First-principles data

formula, case, method, remark, result
HfF4(100), "ligand transfer F* + AlCl3 → Cl* + AlFCl2, which hands Cl to a top Hf atom (originally bonded to 6 F), 1.52 nm² cell", transition-state theory on RPBE//r²SCAN+rVV10, r2SCAN+rVV10 missed its lab check on barriers; the products lie above the transition state, log10 of the kinetic constant in s⁻¹ for the adsorbed molecule passing over the barrier at 150 °C 8.0; log10 of the kinetic constant in s⁻¹ for the adsorbed molecule passing over the barrier at 250 °C 8.7; log10 of the kinetic constant in s⁻¹ for the adsorbed molecule passing over the barrier at 350 °C 9.2
otherwise H-covered Ge(001)-2×1, "reaction F* + H* → HF(g) (recombinative desorption) at facing atoms of two dimer rows (Ge-F and Sn-H), 2.56 nm² cell", transition-state theory on HSE06-D3(BJ)//r²SCAN+rVV10 with a ωB97M-V cluster correction, "r2SCAN+rVV10 missed its lab check on barriers; a state with two lone dangling bonds may have a lower, spin-polarized form", "log k (base 10, s⁻¹), 300 °C -4.9; log k (base 10, s⁻¹), 400 °C -2.2; log k (base 10, s⁻¹), 500 °C -0.2"
OH-passivated Si(111) with one OH per outermost Si atom, "etch step (*Si)3Si(OH) + HBr(g) → (*Si)3SiBr + H2O(g) (HBr replacing OH), 1.15 nm² cell", transition-state theory on HSE06-D3(BJ)//r²SCAN+rVV10 with a ωB97M-V cluster correction, r2SCAN+rVV10 missed its lab check on barriers; a higher saddle may lie on the way; the saddle covers only a later part of the step, log base 10 of the per-second reaction rate constant of the adsorbed species at 25 °C 2.2; log base 10 of the per-second reaction rate constant of the adsorbed species at 250 °C 6.6; log base 10 of the per-second reaction rate constant of the adsorbed species at 600 °C 8.9
α-cristobalite SiO2(101) with 4.9 single silanols per nm², "reaction O-BEt2* + NH3 → O-BEt(NH2)* + C2H6 (co-reactant's ligand exchange; following O-H* + BEt3 → O-BEt2* + C2H6; the grafted B is bonded to one O of the surface), 1.63 nm² cell", transition-state theory on RPBE//r²SCAN+rVV10, r2SCAN+rVV10 missed its lab check on barriers, "base-10 log of the elementary-step rate constant, in s⁻¹, from the adsorbed initial state at 300 °C -0.6; base-10 log of the elementary-step rate constant, in s⁻¹, from the adsorbed initial state at 400 °C 1.2"
"β-Si3N4(0001), surface coverage 6.0 NH2 nm⁻² and 6.0 NH nm⁻²", "reaction N-H* + VOCl3 → N-VOCl2* + HCl (first ligand exchange), 1.50 nm² cell", transition-state theory on r²SCAN+rVV10, this method missed its lab check on barriers; the products lie above the transition state, "log10[k(100 °C)/s⁻¹], starting from the adsorbed state 7.9; log10[k(200 °C)/s⁻¹], starting from the adsorbed state 8.9; log10[k(300 °C)/s⁻¹], starting from the adsorbed state 9.5; log10[k(400 °C)/s⁻¹], starting from the adsorbed state 10.0"
otherwise clean AlN(10-10), "reaction Ga(CH3)2* + H* → GaCH3* + CH4(g) (elimination from an adsorbed fragment; the group's CH3 leaves with the other site's H) at two bonded surface atoms (Al-H and N-Ga(CH3)2), 1.23 nm² cell", transition-state theory on HSE06-D3(BJ)//r²SCAN+rVV10, not checked against measurements; the forward barrier counts from a state in which a bond has already changed; the surface rearranged as it relaxed, "log₁₀ of the first-order rate constant for crossing the barrier from an intermediate, in s⁻¹, at 1100 °C 7.7; log₁₀ of the first-order rate constant for crossing the barrier from an intermediate, in s⁻¹, at 1350 °C 8.7; log₁₀ of the first-order rate constant for crossing the barrier from an intermediate, in s⁻¹, at 1600 °C 9.3"
"4H-SiC(0001) saturated with OH, one on every outermost Si atom", "reaction O-H* + Ti(NMe2)4 → O-Ti(NMe2)3* + HNMe2 (first ligand exchange), 0.98 nm² cell", transition-state theory on ωB97M-V//r²SCAN+rVV10, r2SCAN+rVV10 missed its lab check on barriers; on the hexagonally stacked one of this polytype's two terraces, "log10[k(100 °C)/s⁻¹], starting from the adsorbed state 9.1; log10[k(200 °C)/s⁻¹], starting from the adsorbed state 9.8; log10[k(300 °C)/s⁻¹], starting from the adsorbed state 10.2; log10[k(400 °C)/s⁻¹], starting from the adsorbed state 10.5"
"Si0.5Ge0.5(100)-(2×1), with one H on each dimer atom", "etch step (*Ge)(*Si)(*SiH)GeF + HF(g) + H2O(g) → (*Si)(*SiH)GeF2 + *GeH + H2O(g) (HF breaking the Ge-Ge back bond, with H2O as the proton's relay), at the Ge that starts bonded to F at 1.77, Si at 2.40, Si at 2.47 and Ge at 2.44 Å, whose 2.44 Å bond breaks, 1.22 nm² cell", transition-state theory on rev-vdW-DF2//r²SCAN+rVV10, r2SCAN+rVV10 missed its lab check on barriers; one random arrangement of the alloy, log base 10 of the per-second reaction rate constant of the adsorbed species at 25 °C -11.7; log base 10 of the per-second reaction rate constant of the adsorbed species at 250 °C -1.9; log base 10 of the per-second reaction rate constant of the adsorbed species at 600 °C 3.4
Ge(100)(2×1) with two H atoms per dimer (one on each Ge), "etch step (*Ge)2(*GeH)Ge(OCH3) + HCl(g) → (*Ge)2GeCl(OCH3) + *GeH2 (HCl breaking the Ge-Ge dimer bond), 1.28 nm² cell", transition-state theory on r²SCAN+rVV10, this method missed its lab check on barriers; a proton is already shared or passed in the adsorbed state, log base 10 of the per-second reaction rate constant of the adsorbed species at 25 °C -11.3; log base 10 of the per-second reaction rate constant of the adsorbed species at 250 °C -0.7; log base 10 of the per-second reaction rate constant of the adsorbed species at 600 °C 5.0
"amorphous Si2N2O with 1.7 NH2, 3.4 OH and 3.4 NH per nm²", "etch step (*N)(*O)2Si(NH2) + HF(g) + H2O(g) → (*N)(*O)2SiF + H2O(g) + NH3(g) (HF replacing NH2, with H2O as the proton's relay), at the Si that starts bonded to O at 1.63, O at 1.64, N at 1.71 and N at 1.72 Å, whose 1.71 Å bond breaks, 1.18 nm² cell", transition-state theory on r²SCAN+rVV10, "this method missed its lab check on barriers; its edge-sharing tetrahedra may be unusually reactive; one patch of a glass that a learned potential made; one site of one small amorphous model; the products lie above the transition state; the surface is metastable, as it has a lower form", log base 10 of the per-second reaction rate constant of the adsorbed species at 25 °C 0.2; log base 10 of the per-second reaction rate constant of the adsorbed species at 250 °C 5.0; log base 10 of the per-second reaction rate constant of the adsorbed species at 600 °C 7.5
clean W(110), "reaction WF4* → WF3* + F* (further dissociation; following WF6 → WF5* + F* and then WF5* → WF4* + F*; the grafted W is bonded to four W of the surface), 1.13 nm² cell", transition-state theory on r²SCAN+rVV10, not checked against measurements, "log k (base 10, s⁻¹), 100 °C 3.5; log k (base 10, s⁻¹), 200 °C 5.5; log k (base 10, s⁻¹), 300 °C 6.8; log k (base 10, s⁻¹), 400 °C 7.7"
bare Cu2O(111), "reaction TiCl4 → TiCl3* + Cl* (dissociative adsorption), 1.24 nm² cell", transition-state theory on r²SCAN+rVV10, this method missed its lab check on barriers; other bonds change too, "base-10 log of the elementary-step rate constant, in s⁻¹, from the adsorbed initial state at 100 °C 8.8; base-10 log of the elementary-step rate constant, in s⁻¹, from the adsorbed initial state at 200 °C 9.7; base-10 log of the elementary-step rate constant, in s⁻¹, from the adsorbed initial state at 300 °C 10.4; base-10 log of the elementary-step rate constant, in s⁻¹, from the adsorbed initial state at 400 °C 10.8"
"hydroxylated monoclinic HfO2(-111), with 2.3 terminal OH and 2.3 bridging OH per nm²", "reaction O-H* + Fe(iPr-amd)2 → O-Fe(iPr-amd)* + HiPr-amd (first ligand exchange; iPr-amd = N,N'-diisopropylacetamidinato), 1.31 nm² cell", transition-state theory on ωB97M-V//r²SCAN+rVV10, r2SCAN+rVV10 missed its lab check on barriers; crowded by its periodic images; the products lie above the transition state, "log10[k(100 °C)/s⁻¹], starting from the adsorbed state 5.7; log10[k(200 °C)/s⁻¹], starting from the adsorbed state 7.2; log10[k(300 °C)/s⁻¹], starting from the adsorbed state 8.3; log10[k(400 °C)/s⁻¹], starting from the adsorbed state 9.0"
bare α-Al2O3(0001), "ligand transfer O* + COF2 → O-COF* + F*, which hands F to a top Al atom (originally bonded to 3 O), 1.37 nm² cell", transition-state theory on rev-vdW-DF2//r²SCAN+rVV10, not checked against measurements; a barrierless path may exist; a higher saddle may lie on the way; the saddle covers only a later part of the step, log10 of the kinetic constant in s⁻¹ for the adsorbed molecule passing over the barrier at 150 °C 10.1; log10 of the kinetic constant in s⁻¹ for the adsorbed molecule passing over the barrier at 250 °C 10.5; log10 of the kinetic constant in s⁻¹ for the adsorbed molecule passing over the barrier at 350 °C 10.8
LaF3(0001), "ligand transfer F* + AlCl(CH3)2 → CH3* + AlFCl(CH3), which hands CH3 to a top La atom (originally bonded to 9 F; already with 2 CH3 in place of as many F), 1.33 nm² cell", transition-state theory on ωB97M-V//r²SCAN+rVV10, r2SCAN+rVV10 missed its lab check on barriers; a higher saddle may lie on the way; the products lie above the transition state, log10 of the kinetic constant in s⁻¹ for the adsorbed molecule passing over the barrier at 150 °C -12.5; log10 of the kinetic constant in s⁻¹ for the adsorbed molecule passing over the barrier at 250 °C -7.7; log10 of the kinetic constant in s⁻¹ for the adsorbed molecule passing over the barrier at 350 °C -4.5
"hydroxylated In2O3 (bixbyite) (111), 3.4 bridging OH/nm^2", "reaction O-SnMe(NMe2)2* + H2O → O-SnMe(NMe2)(OH)* + HNMe2 (co-reactant's ligand exchange; following O-H* + SnMe(NMe2)3 → O-SnMe(NMe2)2* + HNMe2; the grafted Sn is bonded to one O of the surface), 1.78 nm² cell", transition-state theory on HSE06-D3(BJ)//r²SCAN+rVV10, r2SCAN+rVV10 missed its lab check on barriers; the barrier may be largely the molecule's release from another site, "log10[k(400 °C)/s⁻¹], starting from the adsorbed state 6.8"
amorphous Ta2O5 with an areal OH density of 4.7 groups/nm², "reaction O-H* + O-AlEt2* → (O)2AlEt* + C2H6 (later ligand exchange; following O-H* + AlEt3 → O-AlEt2* + C2H6; the grafted Al is bonded to one O and one OH of the surface), 1.27 nm² cell", transition-state theory on HSE06-D3(BJ)//r²SCAN+rVV10, r2SCAN+rVV10 missed its lab check on barriers; one patch of a glass that a learned potential made, "log k (base 10, s⁻¹), 100 °C -0.6; log k (base 10, s⁻¹), 200 °C 2.2; log k (base 10, s⁻¹), 300 °C 4.0; log k (base 10, s⁻¹), 400 °C 5.3"
H-terminated InN(000-1) apart from the reaction site, "reaction C2H5* + H* → C2H6(g) (recombinative desorption) at two neighbouring top atoms (N-C2H5 and N-H), H on three top atoms in four, 1.30 nm² cell", transition-state theory on RPBE//r²SCAN+rVV10, r2SCAN+rVV10 missed its lab check on barriers; a spin crossing wasn't calculated; its electronic state is in doubt, "log k (base 10, s⁻¹), 400 °C -9.2; log k (base 10, s⁻¹), 550 °C -4.7; log k (base 10, s⁻¹), 700 °C -1.5"
(110)-oriented rutile TiO2 with a bare surface, "etch step *OH + *OH → *O + H2O(g) (H2O forming from OH and a neighbouring OH; once the site has reacted with 2 HCl), 1.15 nm² cell", transition-state theory on RPBE//r²SCAN+rVV10, not checked against measurements; sensitive to the slab's thickness; the initial surface may have a lower form, "base-10 logarithm of the rate constant over the barrier, in s⁻¹, at 25 °C -5.0; base-10 logarithm of the rate constant over the barrier, in s⁻¹, at 250 °C 2.8; base-10 logarithm of the rate constant over the barrier, in s⁻¹, at 600 °C 6.9"
a-HfOF2, "ligand transfer F* + Sn(acac)2 → acac* + SnF(acac), which hands acac to a top Hf atom (originally bonded to 6 F), 1.39 nm² cell", transition-state theory on r²SCAN+rVV10, this method missed its lab check on barriers; a lower path may exist; one site of one small amorphous model; the products lie above the transition state, log10 of the kinetic constant in s⁻¹ for the adsorbed molecule passing over the barrier at 150 °C 10.3; log10 of the kinetic constant in s⁻¹ for the adsorbed molecule passing over the barrier at 250 °C 10.7; log10 of the kinetic constant in s⁻¹ for the adsorbed molecule passing over the barrier at 350 °C 11.0
bare GaAs(110) surface, "reaction SiH3(NiPr2) → SiH3* + NiPr2* (dissociative adsorption), 1.35 nm² cell", transition-state theory on HSE06-D3(BJ)//r²SCAN+rVV10, r2SCAN+rVV10 missed its lab check on barriers; a higher saddle may lie on the way, "log10[k(100 °C)/s⁻¹], starting from the adsorbed state -4.9; log10[k(200 °C)/s⁻¹], starting from the adsorbed state -1.2; log10[k(300 °C)/s⁻¹], starting from the adsorbed state 1.2; log10[k(400 °C)/s⁻¹], starting from the adsorbed state 2.9"
clean Nb(110), "reaction N2H4 → NHNH2* + H* (dissociative adsorption), 1.23 nm² cell", transition-state theory on rev-vdW-DF2//r²SCAN+rVV10, r2SCAN+rVV10 missed its lab check on barriers, "log10[k(100 °C)/s⁻¹], starting from the adsorbed state 9.2; log10[k(200 °C)/s⁻¹], starting from the adsorbed state 9.9; log10[k(300 °C)/s⁻¹], starting from the adsorbed state 10.3; log10[k(400 °C)/s⁻¹], starting from the adsorbed state 10.7"